Computed values

1. alpha-Al₂O₃ (R3̄c, no. 167), C_Al–N_O center, charge -2: r²SCAN Bader charge on a single Al atom at 3.7 Å from the defect centre 2.51 e, Bader charge on a single O atom at 5.1 Å from the defect centre -1.67 e
2. clean AlN(101̄0), surface Al atom (bonded to 3 N, and to F of the adsorbate; 0.1 Å above the adsorbate-free surface's top heavy atom; Al-N 1.88 to 1.95 Å, Al-adsorbate F 1.66 Å; one of 2 alike) beside reacted WF6 (split into F4W (on Al and N) and 2 × F (on Al)), coverage 1.08 per nm²: r2SCAN on r2SCAN+rVV10 geometries (remark: other products may be lower) ground-state q_Bader(Al) 2.44 e, final-state Bader charge of Al, including the core-hole charge 2.78 e